BiAsSeTe₂, ultrathin sheet
functional: HSE03
remark: doubtful
ionization potential: 5.5 eV

HfTi₂Se₆, ultrathin sheet, +1.2% uniaxial strain in its plane, at right angles to a shortest lattice vector
functional: HSEsol
remark: doubtful: the step to a band edge, which was taken from another method's bands, may not hold here
ionization potential: 5.4 eV

GeS, ultrathin sheet
functional: DFT-r2SCAN
ionization potential: 5.4 eV

InGaSe₃, ultrathin sheet, +1% uniaxial strain in its plane, at right angles to a shortest lattice vector
functional: DFT-PBE
remark: doubtful
ionization potential: 6.2 eV

As₂Te₃, ultrathin sheet, +4.8% biaxial strain in its plane
functional: WC
ionization potential: 4.9 eV

AsSbSTe₂, ultrathin sheet
functional: AM05
remark: doubtful
ionization potential: 5.7 eV

HfZrSe₄, ultrathin sheet, -3% uniaxial strain along a shortest lattice vector
functional: DFT (LDA)
ionization potential: 5.4 eV

Bi₂In₂As₃Br₃, ultrathin sheet
functional: rVV10
remark: doubtful
ionization potential: 5.6 eV

HfSeTe, ultrathin sheet
functional: DFT-PBEsol
remark: doubtful
ionization potential: 5.3 eV

HfSe₂, ultrathin sheet
functional: DFT-PBE
ionization potential: 5.6 eV

Bi₂Te₂Se, ultrathin sheet, +1% biaxial strain in its plane
functional: MS2
remark: doubtful
ionization potential: 6.1 eV

Bi2Sb4Se6Te3, sheet
functional: DFT-PBE
ionization potential: 5.6 eV

SnGe₅S₃Se₃, ultrathin sheet
functional: HSEsol
remark: doubtful
ionization potential: 4.8 eV

PtSe₂, ultrathin sheet, +4.8% biaxial strain in its plane
functional: revPBE
ionization potential: 5.7 eV

WMo3O12, sheet
functional: DFT-r2SCAN
remark: doubtful
ionization potential: 8.9 eV

Pt2SSe3, sheet
functional: DFT-PBEsol
remark: doubtful
ionization potential: 5.7 eV

MoS₂, ultrathin sheet, -2% uniaxial strain along a shortest lattice vector
functional: DFT (LDA)
ionization potential: 6.2 eV

BiSbTe₃, ultrathin sheet, +1% biaxial strain in its plane
functional: DFT-PBEsol
ionization potential: 5.2 eV

BiSbSe₂Te, ultrathin sheet, -2% biaxial strain in its plane
functional: DFT-PBEsol
ionization potential: 5.4 eV

TiSSe, ultrathin sheet
functional: DFT-PBE
ionization potential: 6.2 eV

ScInNb₂S₄Se₄, ultrathin sheet, +4% biaxial strain in its plane
functional: rVV10
remark: doubtful
ionization potential: 5.8 eV

WMoS₄, ultrathin sheet
functional: DFT-PBE
ionization potential: 5.8 eV

WSeS, ultrathin sheet
functional: DFT-PBE
remark: doubtful
ionization potential: 5.1 eV

W₂MoS₃Se₃, ultrathin sheet
functional: DFT-PBE
remark: doubtful
ionization potential: 5.3 eV